Calculated properties

Compound & Symmetry & Case & Method & Remark & Result \\
\hline
Ag1 Cd2 Cu3 Ge2 S4 Se4 & C2 & - & SCAN0 & doubtful: it includes the strain energy of another functional's geometry & excess enthalpy over a mechanical mixture of Fmm2 Cu$_{2}$CdGeS$_{2}$Se$_{2}$ and Fmm2 Ag$_{2}$CdGeS$_{2}$Se$_{2}$ 4.820 meV/atom \\
intermetallic Rh$_{7}$Pt$_{5}$ & C2/m & - & GGA-PBEsol & - & lattice parameter a 11.52 Å; lattice parameter b 3.828 Å; length of lattice vector c 8.599 Å \\
intermetallic Sc$_{2}$NiGa & P4/mmm & - & PET-OMat-S (machine-learned potential) & - & bulk elastic modulus 92 GPa \\
ordered PbSnS$_{0.5}$Se$_{1.5}$(1 1 0) surface & P4mm & film thickness 9.0 Å & DFT-LDA & - & E$_{vac}$ − E$_{CBM}$ 3.96 eV \\
orthorhombic Ti$_{3}$Sn & - & - & r2SCAN meta-GGA & - & average DOS within approximately ±0.2 eV of the Fermi level 0.882 states/eV per atom \\
intermetallic CrCo$_{3}$ & Pm$\bar{3}$m & - & HISS & - & average DOS within approximately ±0.2 eV of the Fermi level 0.402 states/eV per atom; spin polarization ratio near the Fermi energy 45.91 %; largest local spin magnetic moment μ$_{spin}$ 2.025 μB \\
intermetallic Ta$_{4}$Ru(1 0 0) surface & I4/m & film thickness 7.2 Å & HSE06 hybrid DFT & doubtful: it includes the strain energy of another functional's geometry & E$_{surf}$ 3.03 J m-2 \\
ordered Sr$_{0.25}$Ca$_{0.75}$Zn$_{2}$ & Cm & neutral N interstitial defect, 36-atom host supercell & HSE06 hybrid DFT & - & average DOS within approximately ±0.4 eV of the Fermi level 0.400 states/eV per atom \\